Density: calculated and measured

Hf3AlC2 MAX phase (P63/mmc): calculated: r2SCAN+rVV10 10.71 g/cm³; r2SCAN 10.65 g/cm³ | lab: 10.65 g/cm³ (theoretical density from lattice parameters)
HgAl2S4 (Fd-3m): calculated: PBEsol 4.686 g/cm³; HSE06 4.65 g/cm³; r2SCAN 4.63 g/cm³; PBE 4.524 g/cm³; r2SCAN+rVV10 4.67 g/cm³ | lab: 4.68 g/cm³ (spinel, metastable high-pressure phase, X-ray density)
Ba2SiSe4 (P21/m): calculated: HSE06 4.756 g/cm³; r2SCANh 4.76 g/cm³; PBE 4.68 g/cm³; r2SCAN+rVV10 4.89 g/cm³; r2SCAN 4.76 g/cm³ | lab: 4.9 g/cm³ (monoclinic, calculated from X-ray cell)
SrHfO3 (Pnma): calculated: PBE 7.48 g/cm³; PBEsol 7.775 g/cm³; r2SCAN+rVV10 7.71 g/cm³; r2SCAN 7.64 g/cm³; HSE06 7.64 g/cm³ | lab: 7.6 g/cm³ (orthorhombic perovskite)